[r²SCAN] Ca6Ge2O [P21/c, no. 14], neutral N(i), 36-atom simulation cell (remark: doubtful): calculated energy of the lowest unoccupied state relative to the highest occupied state = 0.150 eV
[PBEsol] Ta2CN [Cmc21, no. 36], (110) surface plane, t_film = 8.2 Å: specific surface energy = 3.10 J/m2
[PBEsol] Cd2Zn3S3Se2 [R3m], (11-20) surface, 4.0 Å film: E_vac − E_VBM = 5.95 eV
[PBEsol] Ta5WC6 [C2/m, no. 12], (110) surface plane, t_film = 8.9 Å: work function = 3.97 eV
[r²SCAN+SOC] Y2Pt2Bi [P4/mbm, no. 127] (remark: doubtful): density of states within about 0.2 eV of the Fermi energy = 0.419 states/eV per atom
[HSE06] BeCu2SnTe4 [I-4, no. 82], Ni(Cu) (site 1 of 2), 1 out of 8: calculated largest Eg near the Fermi energy = 0.639 eV, calculated energy of the lowest unoccupied state relative to the highest occupied state = 0.639 eV, total spin moment per cell = 1 μ_B, largest local magnetic moment (spin contribution) = 0.945 μ_B
[PBEsol+U] CuBiO3 [P21/c, no. 14], (001) surface plane, t_film = 12.6 Å: EA = 4.94 eV
[rVV10] stibnite Sb2S3, Re(Sb) (5-fold site), 1 out of 16: ΔE_sub = 1.92 eV
[PBEsol] LaMn2SiN [Cmcm, no. 63], (100) surface plane, t_film = 3.8 Å (remark: not the ground state): work function = 3.32 eV
[PBEsol] LaYNb2O8 [I-4] (remark: doubtful: the cell and its end members may not have kept one structure): enthalpy of mixing ΔH_mix from the I41/a end members LaNbO4 and YNbO4 = 12.60 meV atom⁻¹
[MACE-MPA-0+D3(BJ) (machine-learned potential)] KAgSe [P4/nmm, no. 129], (100) surface plane, t_film = 8.9 Å: specific surface energy = 0.58 J/m2
[PET-OMat-S (machine-learned potential)] InAl3Sb2As2 [P1, no. 1]: cell volume per atom = 28.2 Å³ per atom